DFT-r2SCAN predicts that Sb replacing Sn in cubic BaSnO₃ (1 of 8 replaced) (remark: doubtful: it includes the strain energy of another functional's geometry) has a substitutional energy of 1.3 eV.
DFT (LDA) gives B replacing C in Zr₂CS MAX phase (1 of 8 replaced) (remark: doubtful: it includes the strain energy of another functional's geometry) a substitutional energy of 0.6 eV.
DFT-PBE predicts that Te substituting for P (site 1 of 3) in a sheet of GeP (1 in 18) (remark: doubtful: it includes the strain energy of another functional's geometry) has a substitutional energy of 1.0 eV.
DFT-r2SCAN predicts that Sb substituting for Sn (site 1 of 2) in Sn2Si3Ge5 in Cm (1 in 6) (remark: doubtful: it includes the strain energy of another functional's geometry) has a substitutional energy of 0.7 eV.
PET-OMat-S (machine-learned potential) gives Au substituting for Ag in MgAg2Al in Fm-3m (1 in 16) a substitutional energy of -0.7 eV.
MACE-MPA-0 (machine-learned potential) predicts that Mo replacing Ti in HfZrTi₂N₄ in P1̄ (1 of 8 replaced) has a substitutional energy of 2.6 eV.
optB88-vdW predicts that As replacing Se (next to 3 Sn) in TaSnSe₄ in P3̄m1 (1 of 16 replaced) (remark: doubtful: it includes the strain energy of another functional's geometry) has a substitutional energy of 1.3 eV.
PET-OMat-S+D3(BJ) (machine-learned potential) gives Sb replacing W (site 2 of 4) in ordered WSe₁.₂₅Te₀.₇₅ in P3m1 (1 of 12 replaced) a substitutional energy of 3.2 eV.